HgN3 (P21/c) was studied in r2SCAN+rVV10, where its electron band mass equals 1.70 m_0. Within r2SCAN, monoclinic KUSiO₅(OH) (P2₁) is found to have an electron band mass of 37.00 m_0. cubic In₇AlP₈ (F-43m) was studied in r2SCAN+rVV10, where its electron band mass equals 0.11 m_0. Within r2SCAN+rVV10, Tl3TmSb2Se6 (C2/m) is found to have an electron band mass of 0.23 m_0. Within r2SCAN+rVV10, tetragonal ZnIn₂Te₄ (P-42m) is found to have an electron band mass of 0.23 m_0. monoclinic Li₃Sc₂NpS₆ (C2/m) was studied in r2SCAN, where its electron band mass equals 0.66 m_0. Within r2SCAN, triclinic PbCu₂TeO₆ (P1) is found to have an electron band mass of 2.20 m_0. orthorhombic PbCu₃TeO₇ (Pnma) was studied in r2SCAN, where its electron band mass equals 2.10 m_0. orthorhombic SrCu₂O₃ (Cmmm) was studied in r2SCAN, where its electron band mass equals 2.40 m_0. Within r2SCAN, Cs2TlIrF6 (Fm-3m) is found to have an electron band mass of 1.20 m_0. Within r2SCAN+rVV10, monoclinic RbFeSeS (C2/m) is found to have an electron band mass of 7.60 m_0. Within r2SCAN+rVV10, triclinic C₁₅H₁₆N₂O₃ (P-1) is found to have an electron band mass of 5.60 m_0. Rb2PbCeO4 (P2/m) was studied in r2SCAN, where its electron band mass equals 17.00 m_0. Within r2SCAN, NZP-type RbZr₂(PO₄)₃ is found to have an electron band mass of 5.80 m_0. Within r2SCAN+U, triclinic LaTi₁₁O₂₀ (P-1) is found to have an electron band mass of 24.00 m_0. trigonal CsBiHgBr₆ (P312) was studied in r2SCAN+rVV10, where its electron band mass equals 1.00 m_0. monoclinic PbTiO₃ (C2/m) was studied in r2SCAN+rVV10, where its electron band mass equals 5.80 m_0. BaSrAg2As2 (P-3m1) was studied in r2SCAN+rVV10, where its electron band mass equals 0.08 m_0. orthorhombic GdY₃V₄O₁₆ (C222) was studied in r2SCAN, where its electron band mass equals 1.20 m_0. LiAg2PdBr6 (P1) was studied in r2SCAN+rVV10, where its electron band mass equals 1.90 m_0. C21H14BrFO2S (P-1) was studied in r2SCAN+rVV10, where its electron band mass equals 28.00 m_0. Within r2SCAN+rVV10, triclinic Ba₂YGaS₅ (P-1) is found to have an electron band mass of 0.59 m_0. tetragonal PdSe (P4₂/m) was studied in HSE06 + spin-orbit coupling, where its electron band mass equals 0.38 m_0. Within r2SCAN+rVV10, TmPaS4 (P2/m) is found to have an electron band mass of 5.20 m_0.